Within transition-state theory on rev-vdW-DF2//r2SCAN+rVV10, the etch step (*N)SnF3 + HCl(g) → *NH + SnClF3(g) (HCl breaking the last Sn-N back bond; once the site has reacted with 2 HF; Sn in place of the reacting Si atom; the site also has a dative bond to *NH; the site also has a dative bond to *NH2) on β-Si3N4(0001) with 6.0 NH2 and 6.0 NH per nm² (1.50 nm² cell) (remark: r2SCAN+rVV10 missed its lab check on barriers; a higher saddle may lie on the way; a proton is already shared or passed in the adsorbed state; the products lie above the transition state; the saddle covers only a later part of the step) is found to have a log10 of the forward rate constant (s⁻¹) at 25 °C, starting from the adsorbed reactant of -7.0, a log10 of the forward rate constant (s⁻¹) at 250 °C, starting from the adsorbed reactant of 1.5 and a log10 of the forward rate constant (s⁻¹) at 600 °C, starting from the adsorbed reactant of 6.1. The etch step PF3(g) → F (on 1 Al) + PF2 (on 1 O) (PF3 breaking its P-F bond) on clean amorphous Al2O3 surface (cell area 1.11 nm²) was studied in transition-state theory on r2SCAN+rVV10 (remark: not checked against measurements; one patch of a glass that a learned potential made), where its log10 of the forward rate constant (s⁻¹) at 25 °C, starting from the adsorbed reactant equals 11.4, its log10 of the forward rate constant (s⁻¹) at 250 °C, starting from the adsorbed reactant equals 11.9 and its log10 of the forward rate constant (s⁻¹) at 600 °C, starting from the adsorbed reactant equals 12.2. Within transition-state theory on RPBE//r2SCAN+rVV10, the reaction SiHCl2* → SiCl2* + H* (decomposition of an adsorbed fragment; the group's H moves to a surface Si atom that is three or more bonds from its site, and its Si atom bonds to a surface Si atom that is bonded to its site) at neighbouring atoms of two dimers in one row (Si-SiHCl2 and Si-H) on (001)-(2×1) surface of Si, clean away from the reaction site (2.36 nm² supercell) (remark: r2SCAN+rVV10 missed its lab check on barriers; a lower path may exist; the reference surface isn't in its lowest form; the reference surface relaxed to a lower form) is found to have a log10 k (k in s⁻¹) at 400 °C of 7.0, a log10 k (k in s⁻¹) at 600 °C of 8.4, a log10 k (k in s⁻¹) at 800 °C of 9.3 and a log10 k (k in s⁻¹) at 1000 °C of 9.9. Within transition-state theory on r2SCAN+rVV10, the reaction (O)2SiH(NMe2)* + H2O → (O)2SiH(OH)* + HNMe2 (co-reactant's ligand exchange; following O-H* + SiH(NMe2)3 → O-SiH(NMe2)2* + HNMe2 and then O-H* + O-SiH(NMe2)2* → (O)2SiH(NMe2)* + HNMe2; the grafted Si is bonded to two O of the surface) on a-SiO2 slab with a surface OH concentration of 4.1 per nm² (cell area 1.45 nm²) (remark: this method missed its lab check on barriers; one patch of a glass that a learned potential made) is found to have a log_10 k(300 °C) for barrier crossing by the adsorbed reactant (k in s⁻¹) of 6.5 and a log_10 k(400 °C) for barrier crossing by the adsorbed reactant (k in s⁻¹) of 7.3. Within transition-state theory on rev-vdW-DF2//r2SCAN+rVV10, the reaction Te(C2H5)2(g) → TeC2H5* + C2H5* (dissociative adsorption; TeC2H5 goes to the In atom and C2H5 to the As atom) at two bonded surface atoms (bare In and bare As) on clean InAs(110) (1.57 nm² cell) (remark: r2SCAN+rVV10 missed its lab check on barriers) is found to have a base-10 logarithm of the rate constant (s⁻¹) at 400 °C, with the adsorbed state as the initial state of 1.3, a base-10 logarithm of the rate constant (s⁻¹) at 550 °C, with the adsorbed state as the initial state of 3.6 and a base-10 logarithm of the rate constant (s⁻¹) at 700 °C, with the adsorbed state as the initial state of 5.2. Within transition-state theory on ωB97M-V//r2SCAN+rVV10, the ligand transfer F* + NbCl5 → Cl* + NbFCl4, which hands Cl to the added Zr atom (originally bonded to 6 F) on β-ZrF4(100) with one extra ZrF4 unit (1.54 nm² supercell) (remark: r2SCAN+rVV10 missed its lab check on barriers; a higher saddle may lie on the way; a lower path may exist; the products lie above the transition state) is found to have a base-10 logarithm of the forward rate constant in s⁻¹ at 150 °C, with the adsorbed state as the initial state of 7.2, a base-10 logarithm of the forward rate constant in s⁻¹ at 250 °C, with the adsorbed state as the initial state of 8.3 and a base-10 logarithm of the forward rate constant in s⁻¹ at 350 °C, with the adsorbed state as the initial state of 9.0. The reaction Ga(C2H5)3(g) → Ga(C2H5)2* + C2H5* (dissociative adsorption; Ga(C2H5)2 goes to the P atom and C2H5 to the In atom) at two top atoms that face each other across a trough (bare In and bare P) on bare InP(110) (1.47 nm² supercell) was studied in transition-state theory on ωB97M-V//r2SCAN+rVV10 (remark: r2SCAN+rVV10 missed its lab check on barriers), where its base-10 logarithm of the rate constant (s⁻¹) at 400 °C, with the adsorbed state as the initial state equals 12.0, its base-10 logarithm of the rate constant (s⁻¹) at 550 °C, with the adsorbed state as the initial state equals 12.2 and its base-10 logarithm of the rate constant (s⁻¹) at 700 °C, with the adsorbed state as the initial state equals 12.3. The etch step (*Ge)SiF3 → *GeF + SiF2(g) (SiF2 leaving) on Ge(111):H (1 H per top Ge) (cell area 1.25 nm²) was studied in transition-state theory on HSE06-D3(BJ)//r2SCAN+rVV10 with a CCSD(T) cluster correction (remark: r2SCAN+rVV10 missed its lab check on barriers; the products lie above the transition state; the saddle may be that of another motion), where its log₁₀ k at 25 °C (barrier crossing, k in s⁻¹) equals -32.8, its log₁₀ k at 250 °C (barrier crossing, k in s⁻¹) equals -12.5 and its log₁₀ k at 600 °C (barrier crossing, k in s⁻¹) equals -1.7. Within transition-state theory on RPBE//r2SCAN+rVV10, the reaction PH2* + H* → PH* + H2(g) (elimination from an adsorbed fragment; the group's H leaves with the other site's H) at two bonded surface atoms (Ga-PH2 and Sb-H) on GaSb (110) surface, otherwise clean (1.58 nm² supercell) (remark: not checked against measurements; a higher saddle may lie on the way) is found to have a log10 k (k in s⁻¹) at 400 °C of 5.3, a log10 k (k in s⁻¹) at 550 °C of 6.9 and a log10 k (k in s⁻¹) at 700 °C of 8.0. Within transition-state theory on HSE06-D3(BJ)//r2SCAN+rVV10, the reaction AlMe3 → AlMe2* + Me* (dissociative adsorption) on clean wurtzite ZnO(10-10) surface (1.34 nm² supercell) (remark: r2SCAN+rVV10 missed its lab check on barriers) is found to have a base-10 logarithm of the rate constant (s⁻¹) at 100 °C, with the adsorbed state as the initial state of -8.0, a base-10 logarithm of the rate constant (s⁻¹) at 200 °C, with the adsorbed state as the initial state of -3.5, a base-10 logarithm of the rate constant (s⁻¹) at 300 °C, with the adsorbed state as the initial state of -0.6 and a base-10 logarithm of the rate constant (s⁻¹) at 400 °C, with the adsorbed state as the initial state of 1.5. Within transition-state theory on r2SCAN+rVV10, the reaction C2H5* + H* → C2H6(g) (recombinative desorption) at two bonded surface atoms (Al-C2H5 and N-H) on (11-20) surface of AlN, otherwise clean (cell area 1.07 nm²) (remark: this method missed its lab check on barriers) is found to have a log₁₀ k at 1100 °C (barrier crossing, k in s⁻¹) of 7.8, a log₁₀ k at 1350 °C (barrier crossing, k in s⁻¹) of 8.7 and a log₁₀ k at 1600 °C (barrier crossing, k in s⁻¹) of 9.3. The reaction SiH3Cl(g) → SiH2Cl* + H* (dissociative adsorption) at neighbouring atoms of two dimers in one row (bare Ge and bare Ge) on unpassivated, adsorbate-free Si(001) surface, 2×1 (2.36 nm² supercell) was studied in transition-state theory on HSE06-D3(BJ)//r2SCAN+rVV10 (remark: r2SCAN+rVV10 missed its lab check on barriers; a state with two lone dangling bonds may have a lower, spin-polarized form), where its base-10 logarithm of the rate constant (s⁻¹) at 400 °C, with the adsorbed state as the initial state equals 6.5 and its base-10 logarithm of the rate constant (s⁻¹) at 600 °C, with the adsorbed state as the initial state equals 7.6. The reaction SiHMe3 → SiMe3* + H* (dissociative adsorption) on bare Al(111) (1.10 nm² cell) was studied in transition-state theory on rev-vdW-DF2//r2SCAN+rVV10 (remark: r2SCAN+rVV10 missed its lab check on barriers), where its base-10 logarithm of the rate constant (s⁻¹) at 300 °C, with the adsorbed state as the initial state equals 6.3 and its base-10 logarithm of the rate constant (s⁻¹) at 400 °C, with the adsorbed state as the initial state equals 7.2. Within transition-state theory on RPBE//r2SCAN+rVV10, the reaction NH2* → NH* + H* (decomposition of an adsorbed fragment; the group's H moves to a surface C atom that is two bonds from its site) at two neighbouring top atoms (C-NH2 and bare C) on otherwise H-terminated C(111) diamond surface (cell area 0.88 nm²) (remark: r2SCAN+rVV10 missed its lab check on barriers) is found to have a log₁₀ k at 700 °C (barrier crossing, k in s⁻¹) of 7.1, a log₁₀ k at 900 °C (barrier crossing, k in s⁻¹) of 8.1 and a log₁₀ k at 1100 °C (barrier crossing, k in s⁻¹) of 8.8. The reaction CH3* + H* → CH4(g) (recombinative desorption) at two bonded surface atoms (Ga-CH3 and N-H) on biaxially strained GaN(10-10) (+1.5% in plane, otherwise clean) (1.35 nm² supercell) was studied in transition-state theory on RPBE//r2SCAN+rVV10 (remark: r2SCAN+rVV10 missed its lab check on barriers), where its log10 k (k in s⁻¹) at 700 °C equals 1.8, its log10 k (k in s⁻¹) at 900 °C equals 3.8 and its log10 k (k in s⁻¹) at 1100 °C equals 5.2. The etch step SF6(g) → 2 F (each on 1 Ru) + SF4 (near the surface, with no covalent bond to it) (SF6 breaking its S-F bond) on unpassivated RuO2(110) surface (1.18 nm² supercell) was studied in transition-state theory on r2SCAN+rVV10 (remark: not checked against measurements; r2SCAN+rVV10's magnetism here may be an artefact), where its base-10 logarithm of the forward rate constant in s⁻¹ at 25 °C, with the adsorbed state as the initial state equals 9.2, its base-10 logarithm of the forward rate constant in s⁻¹ at 250 °C, with the adsorbed state as the initial state equals 11.0 and its base-10 logarithm of the forward rate constant in s⁻¹ at 600 °C, with the adsorbed state as the initial state equals 12.0.